crystal	space group	system	theory	mean electron mass [m_e]
orthorhombic calcium hafnium oxide	-	-	DFT-LDA	0.79
indium(II) selenide (InSe)	-	sheet, +1% in-plane biaxial strain	GGA-PBE	0.18
Cs2RbTaO8	I-42m	+3% biaxial strain in the (001) plane	DFT-LDA	1.10
CaAl2S4	Fd-3m	-	WC	0.51
magnesium metastannate (MgSnO3)	C2/m, no. 12	in the unit cell of CdSnO3	GGA-PBE	0.24
Al4YScN6	Cm, no. 8	-	GGA-PBEsol	0.76
BaAuTeF	P4/nmm	-	GGA-PBEsol	0.35
HfZrGe2O8	Pmm2	-	DFT-LDA	0.26